Calculated properties

Formula, Space group, Case, Functional, Remark, Result
perovskite-type SrHfO3 in which cerium replaces 1 of the hafnium atoms in 8 formula units, -, "stress-free, space group P-1, pseudocubic axes a ≤ b ≤ c", DFT-LDA, not checked against measurements, cell length a 4.056 Å; lattice parameter b 4.064 Å; cell parameter along the c axis 4.066 Å; formula unit volume V_fu 67.02 Å^3; mean interoctahedral B–X–B bond angle 153.9 degrees; largest cell-angle deviation Δθ_max from 90° 0.6 degrees
polar orthorhombic (Pca21) ZrO2 with Ti on 12.5% of the cation sites, -, "(111) film at -2% biaxial strain, one quasi-random Zr28Ti4O64 cell, uniform polarization reversal with oxygen crossing the cation planes, through Pbcm", DFT (PBEsol), not checked against measurements, polarization reversal barrier 88.2 meV per formula unit; E_reversed − E_initial (dopants fixed in place) -4.4 meV per formula unit; half of the polarisation reversal 2P_s along the c-axis 65.6 μC cm⁻²
monoclinic hafnium oxide, -, "silicon–titanium complex (Si_Hf–Ti_Hf), charge -1, spin 1/2, about C1 symmetry, nucleus: O with 1 Ti at 2.12 Å and 3 Hf at 2.13 to 2.21 Å, 2.12 Å from the atom with the most spin", PBEsol on HSE06 geometries, -, isotropic hyperfine interaction with the oxygen-17 nucleus 3.50 MHz; electron–nuclear dipolar coupling constant T for ¹⁷O (A∥ = A_iso + 2T) -2.65 MHz; oxygen-17 quadrupole coupling constant (QCC) -0.87 MHz; site spin magnetisation (Voronoi-cell integration) 0.021 electrons
β-gallium oxide, No. 12, "sulfur–vacancy complex (S_O–V_O), in its lowest form at each charge", r2SCAN meta-GGA, not checked against measurements, "relaxation volume in charge state +2 with the Fermi level at the valence band maximum 15.2 Å^3; ΔV_rel (q = +2, E_F = E_C) 29.6 Å^3; strain derivative of the defect formation energy, dE_f/dε, for biaxial tension in the (001) plane, q = +2, E_F at the VBM -145 meV/%; dE^f/dε under [100] uniaxial tension, charge state +2, E_F = E_V 20 meV/%"
exit-channel complex of the protolysis ScHBr2(g) + H2(g) → ScH2Br(g) + HBr(g), -, singlet, ωB97X-D3(BJ), -, "entropy with respect to the infinitely separated reactants (298 K, 1 bar) -93.6 J/(mol K); net charge of the first reactant fragment from Hirshfeld population analysis 0.10 e"
copper dialuminide, No. 140, "randomly distributed Pd_Cu substitutional defects, 2.9 per 100 lattice sites, or 9% of the Cu sites", DFT (PBEsol), -, mass density 4.60 g/cm^3; ΔV/V_0 vs. the defect-free crystal with equal site count (uncertainty ≥ 0.5 percentage points) 0.7 %
amorphous In-Ga mixed oxide with a molar In-to-Ga ratio of 1:1, -, "In atom (neighbours O at 2.10, 2.11, 2.17, 2.18, 2.19 and 2.21 Å; nearest metal Ga at 3.12 Å; 2.53 Å from the defect) at interstitial H (charge +1; as a hydroxyl; nearest metals In at 2.5 Å, Ga at 2.7 Å, In at 2.7 Å, In at 2.8 Å and Ga at 2.9 Å)", HSE06 on r2SCAN geometries, "such values missed their lab check, which had only other elements; a learned potential made the glass", ¹¹⁵In quadrupolar coupling constant C_Q 113 MHz; η_Q 0.65
α-cristobalite SiO2(101) with 4.9 single silanols per nm², -, "band of the bend of OH bonded to Si (mixed with the motion of the slab's own bonds; the lower in wavenumber of 2 such; one mode per cell) at the reacting site after the step Ru(chd)(CO)3 → Ru(chd)(CO)2* + CO (chd = 1,3-cyclohexadiene), 1.6 nm² cell", DFT (PBEsol), such values missed their lab check in r2SCAN+rVV10; the product may have lower forms, harmonic frequency ω 816 cm-1
a-In–Ga–Zn–O with cation ratio In:Ga:Zn = 4:1:1, -, "In atom (with a share of the trapped electrons; neighbours O at 2.10, 2.13, 2.18 and 2.47 Å; H at 2.29 Å; nearest metal In at 3.18 Å; 1.85 Å from the defect) at an O vacancy holding one H (charge -1; as H on metal; the missing O was bonded to 4 In; nearest metals In at 1.9 Å, In at 1.9 Å, In at 2.2 Å, In at 2.7 Å and In at 3.9 Å)", r2SCAN meta-GGA, "not checked against measurements; a learned potential made the glass; it may ionize in a larger cell; metals trap two of the electrons, and in HSE06 such forms are almost never as stable as charge +1; without the cell's charged background, about 0.2 eV higher per unit of positive charge; with the core hole its sign may differ", initial-state ΔBE(In 1s) vs. the In mean in the defect-free film 0.42 eV; initial-state chemical shift of the In 1s XPS binding energy from the same atom's defect-free value 0.56 eV
iridium oxide, No. 136, "Ti in solid solution, rich limits set by the pure elements or spontaneous vacancies, ignoring other compounds", r2SCAN meta-GGA, not checked against measurements; this route is in doubt, "equilibrium activation energy for diffusion by the interstitial mechanism, relative to its most stable site (Ir-rich limit) 4.59 eV; equilibrium activation energy for diffusion by the interstitial mechanism, relative to its most stable site (O-rich limit) 7.45 eV"
uncovered W(110) surface, -, "reaction NMe2* + H* → HNMe2 (ligand's removal by adsorbed hydrogen; following HNMe2 → NMe2* + H*), 1.13 nm² cell", transition-state theory on rev-vdW-DF2//r2SCAN+rVV10, not checked against measurements; the products lie above the transition state, log10 of k in 1/s for the activated step at a temperature of 100 °C -7.2; log10 of k in 1/s for the activated step at a temperature of 200 °C -2.7; log10 of k in 1/s for the activated step at a temperature of 300 °C 0.2; log10 of k in 1/s for the activated step at a temperature of 400 °C 2.2
amorphous Ga-Zn mixed oxide with a molar Ga-to-Zn ratio of 2:1, -, "O atom (bonded to 1 Ga and 2 Zn; 3.06 Å from the defect) at an O vacancy holding one H (charge +1; as H on metal; the missing O was bonded to 2 Ga and 1 Zn; nearest metals Zn at 1.9 Å, Ga at 2.0 Å, Ga at 2.5 Å, Ga at 3.1 Å and Ga at 3.2 Å)", LAK on r2SCAN geometries, such values missed their lab check; a learned potential made the glass, electric quadrupole coupling constant C_Q of the O-17 nucleus 5.14 MHz
polar o-ZrO2 with 6.25% of the cations replaced by Ce, -, "(001) film at +2% biaxial strain, one quasi-random Zr30Ce2O64 cell, lowest unconstrained path found for polarization reversal in 32 formula units", HSE06 on r2SCAN+rVV10 geometries, -, calculated band gap (at the transition state) 3.9 eV
H_i in amorphous SnO2, -, 156-atom sample no. 5, HSE06 (relaxed in HSE06), "a learned potential made the glass; the activation energy is too high, to judge by measurements on In-Ga-Zn oxides", "percolation barrier for migration, referenced to the deepest site, charge +1 1.12 eV"
zirconium silicate, No. 141, "nitrogen–yttrium complex (N_O–Y_Zr), in its lowest form at each charge", HSE06 hybrid DFT, the pair may not be bound; the supercell may bias an open shell's anisotropy; not checked against measurements, "strain derivative of the defect formation energy, dE_f/dε, for biaxial tension in the (001) plane, q = -1, E_F at the VBM -199 meV/%; rate of change of the formation energy with uniaxial-stress tensile strain along [100], q = -1, Fermi energy at the valence band edge, lowest value over orientations -118 meV/%; max. dE_f/dε over orientations (uniaxial stress ∥ [100], tensile ε > 0, q = -1, E_F = E_VBM) -73 meV/%"
amorphous InGaZnO4 with 6.9 OH/nm², -, "band of the antisymmetric Zn-O stretch of O bonded to Hf and two Zn (one mode per cell) at the reacting site before the step O-H* + O-HfCl3* → (O)2HfCl2* + HCl (earlier: HfCl4 binds at O-H and loses Cl as HCl), 1.2 nm² cell", r2SCAN+rVV10, "one small patch, and a learned potential made the glass; less sure, as it couples to atoms that were held", share of the assigned vibration in the band 79 %
a-In–Ga–Zn–O with cation ratio In:Ga:Zn = 2:1:2, -, "Ga atom (bonded to 4 O; 2.31 Å from the defect) at interstitial H (charge -1; as a hydroxyl; nearest metals Ga at 2.3 Å, Zn at 2.4 Å, In at 2.9 Å, Zn at 3.1 Å and In at 3.3 Å)", LAK on r2SCAN geometries, "such values missed their lab check; a learned potential made the glass; the structure isn't a minimum in HSE06; metals trap two of the electrons, and in HSE06 such forms are almost never as stable as charge +1; includes a lasting rearrangement of the glass; the sign means little, as η is near 1", quadrupole interaction constant C_Q of the ⁷¹Ga nucleus 7.1 MHz
a bilayer of SnSSe (Se-Sn-S from the bottom) on PtSe2 in AbC BaC stacking, -, "sites lettered from the bottom, anions in capitals, strained to a common lattice", rev-vdW-DF2, not checked against measurements; sensitive to the choice of valence shells, energy difference relative to the AbC AcB stacking configuration -2.81 meV per unit cell; interlayer distance between facing atomic planes 3.006 Å
a shorted capacitor of polar (Pca21) HfO2 (001) between Mo(110) electrodes, -, "8 cation planes thick, bcc Mo strained to fit the film, abrupt single-domain model, polarization counted from cubic fluorite, with 1/2 O removed and 1/2 N added for each outermost cation at its top interface, polarized toward the top interface, planes counted from the interface that the polarization points away from", r2SCAN+rVV10, not checked against measurements, layer-resolved density of states at E_F for cation layer 1 0.11 per eV per cation; layer-resolved density of states at E_F for cation layer 2 0.0065 per eV per cation; layer-resolved density of states at E_F for cation layer 3 0.00033 per eV per cation; layer-resolved density of states at E_F for cation layer 4 3e-05 per eV per cation; layer-resolved density of states at E_F for cation layer 5 7.9e-05 per eV per cation; layer-resolved density of states at E_F for cation layer 6 0.00096 per eV per cation
β-Si3N4(0001) with a mixed termination of 6.0 NH2 nm⁻² and 6.0 NH nm⁻², -, "etch step (*N)2(*NH)ZrF + HF(g) → (*N)2ZrF2···*NH2 (HF adding across the Zr-N back bond (to *NH); Zr in place of the reacting Si atom; the site also has a dative bond to *NH), 1.50 nm² cell", r2SCAN+rVV10, not checked against measurements, binding energy of the reactant to the surface (negative if bound) -0.81 eV; reaction energy from separated reactants to product -1.77 eV
nitrogen on the oxygen site with added hydrogen near the interface of a-Al2O3 on a-InGaZnO4, -, 0.2 Å into the amorphous InGaZnO4 from interface 1, HSE06 hybrid DFT, one site in one model; the passivant doesn't stay bonded at the defect, "net magnetic moment (spin only) in charge state +1 1 Bohr magnetons; highest Hirshfeld atomic spin density, on N, q = +1 0.77 Bohr magnetons"
hafnium nitride, No. 225, "bromine interstitial migration, at rest Br takes a site of N and pushes that atom out, under 1 bar each of HBr and H2, as if the solution stayed dilute and no compound formed", r2SCAN + harmonic transition-state theory, "not checked against measurements; the small cell strains the interstitial, raising its energy; the small cell strains the saddle, raising its energy", common logarithm of the permeability coefficient in atoms per metre per second at 100 °C -163.7; common logarithm of the permeability coefficient in atoms per metre per second at 400 °C -83.3; common logarithm of the permeability coefficient in atoms per metre per second at 800 °C -46.0
"fluorinated m-HfO2(-111), F areal density 18.3 × 10¹⁴ cm⁻²", -, "reaction Hf(py)* + 4 F* → Hf vacancy + HfF4(py)(g) (py = pyridine) at a top Hf atom (originally bonded to 6 F; already out on the surface, 6.3 Å from its lattice site), in a rebuilt form of the surface, 1.31 nm² cell", HSE06-D3(BJ)//r2SCAN+rVV10, "not checked against measurements; the surface has many rebuilt forms, and lower ones may exist; the surface is metastable, as it has a lower form", energy to desorb the etch product 3.09 eV
bare m-ZrO2(001) surface, -, "surface Zr atom (bonded to 4 O, and to Cl of the adsorbate; 0.5 Å below the adsorbate-free surface's top heavy atom) beside reacted MoO2Cl2 (split into ClMoO2 (on O and Zr) and Cl (on Zr)), coverage 0.93 per nm²", r2SCAN+rVV10, "the surface is metastable, as it has a lower form; other products may be lower", shortest Zr-O bond distance 1.93 Å; length of the longest zirconium–oxygen bond 2.21 Å; bond length between surface Zr and adsorbate Cl 2.42 Å
4H-SiC, P63mc, "interstitial Ta, 4H polytype, charge +2, spin 1/2, about Cs symmetry, nucleus: Ta with 6 C at 2.03 to 2.50 Å and 5 Si at 2.26 to 2.51 Å, part of the defect and with the most spin", DD-PBE0 on HSE06 geometries, "transition-metal guests' couplings missed their lab check; much of the isotropic part may be the PAW potential's error; the PAW potential made test molecules' isotropic parts too large; the orbital term is left out, and may be large; the isotropic part lacks core polarization", isotropic part a_iso of the ¹⁸¹Ta hyperfine tensor -188 MHz
hydrogen-terminated silicon (100)-(2×1) with one hydrogen atom at each end of every dimer, -, "band of the antisymmetric C-H stretch of CH3 bonded to C (2 modes per cell) at the reacting site after the step Si-H* + Ru(EtCp)(dmpd) → Si-Ru(EtCp)* + Hdmpd (dmpd = 2,4-dimethylpentadienyl), 1.2 nm² cell", DFT (PBEsol), "not checked against measurements; the product may have lower forms; rough, from few k-points", in-plane IR intensity per cell (x + y) 37 km/mol
zinc blende Zn0.67Mg0.33O with Ti on 4.17% of the cation sites and compensating vacancies on 4.17% of the cation sites, -, "stress-free, one quasi-random Zn28Mg16Ti2O48 cell", r2SCAN meta-GGA, the same calculation in HSE06 missed its lab check, calculated band gap (counting any defect levels) 1.7 eV
surface reaction CH3CH2OH(ads) + O(ads) → CH3CH2O(ads) + OH(ads) on Ru(0001) bearing 9.8 preadsorbed O per nm², -, 1.02 nm² cell, harmonic transition-state theory on optB88-vdW//rev-vdW-DF2, the same calculation in rev-vdW-DF2 missed its lab check on clean surfaces' barriers; a lower minimum lies just before the saddle, "log10 of the site-normalized forward rate constant in s⁻¹ at unit coverages, 200 °C 10.4; log10 of the site-normalized forward rate constant in s⁻¹ at unit coverages, 300 °C 10.8; log10 of the site-normalized forward rate constant in s⁻¹ at unit coverages, 400 °C 11.1"
"Ir(111), with a quarter layer of O in fcc hollows (2×2)", -, "surface Ir atom (bonded to 9 Ir, and to C of the adsorbate; 1.1 Å below the adsorbate-free surface's top heavy atom) beside intact adsorbed dicobalt hexacarbonyl tert-butylacetylene, coverage 0.98 per nm²", RPBE ΔSCF on r2SCAN+rVV10 geometries, "its lab check passed, but had no case like this; at best metastable, as a reacted form is lower", "Ir 4f7/2 core-level binding energy (CLBE, Fermi-level reference, aligned to one measured peak) 60.56 eV; Ir 4f7/2 BE shift from the substrate signal -0.24 eV"
"Si0.5Ge0.5(100), with OH on each dimer's Si and H on its Ge, on alternate sides of the row", -, "F atom (bonded to B; one of 3 alike) of intact adsorbed BF3, coverage 0.82 per nm²", PBEsol ΔSCF on r2SCAN+rVV10 geometries, "its lab check passed, but had no case like this; one random arrangement of the alloy", BE(F 1s) relative to E_vac of the surface prior to adsorption (single-line experimental calibration) 690.58 eV
Hf0.5Zr0.5O2 in the tetragonal P42/nmc structure with Y replacing 3.12% of the cations and F replacing 1.56% of the anions, -, "stress-free, one quasi-random Zr16Hf15YO63F cell", DFT (PBEsol), the same calculation in r2SCAN+rVV10 missed its lab check; functionals disagree widely, "ε_r^S (static, mean) 66.4; lowest principal clamped static permittivity ε^S 19.3; median principal value of the static relative permittivity tensor, constant strain 87.0; largest principal static relative permittivity ε^S 93.1"
clean germanium (100) surface with p(2×2) dimer buckling, -, "gain peak (mostly the N-C stretch of CH3 bonded to N) in the infrared difference spectrum (after less before, reacting groups only, field normal to the surface, 20 cm-1 line width) of the step Hf(NEtMe)4 → Hf(NEtMe)3* + NEtMe*, 1.3 nm² cell", r2SCAN+rVV10, the product may have lower forms, harmonic frequency ω 999 cm-1